DFT results

Calculations on CoAg3Cu2 in C2/m (spins parallel) with DFT-LDA yield a highest spin moment of any atom of 1.553 μ_B.
Calculations on Nb₄WSe₁₀ in #160 with r²SCAN+rVV10 yield a mean atomic volume of 21.8 Å³ per atom.
With r2SCAN meta-GGA, we obtain for Li₂HgGeS₃Se in #1 (P1 order with 50% unlike pairs) a mean atomic volume of 22.2 Å³ per atom.
Calculations on Li₃ClI₂ in #44 with r2SCAN meta-GGA yield a mean atomic volume of 28.1 Å³ per atom.
With GGA-PBEsol, we obtain for Ca₄PdS₆ in #167 a mean atomic volume of 20.8 Å³ per atom.
Calculations on ordered NiGe₀.₅Si₀.₅ in #26 with GGA-PBEsol yield a mean atomic volume of 12.5 Å³ per atom.
With SevenNet-0+D3(BJ) (machine-learned potential), we obtain for HoSCl in #59 (-0.75% uniaxial strain along [001]) a mean atomic volume of 25.3 Å³ per atom.
Calculations on Sr2GeO2Te2 in C2/m with GGA-PBEsol yield a heat of formation of -1.68 eV per atom.
With HSE06 hybrid DFT, we obtain for TaTiCo₃Cu in #160 (+1.6% uniaxial strain along [0001]) a mean atomic volume of 12.4 Å³ per atom.
Calculations on Ta₂W₃ in #139 with r2SCAN meta-GGA yield a B0 of 271 GPa.
With TASK, we obtain for a two-dimensional (2D) nanosheet of TiSnTeS₃ a mean density of states in a window of roughly ±0.2 eV centred on EF of 0.163 states/eV per atom.
With vdW-DF2, we obtain for Zr₂Ir in #140 (remark: doubtful: it includes the strain energy of another functional's geometry) a heat of formation of -0.67 eV per atom.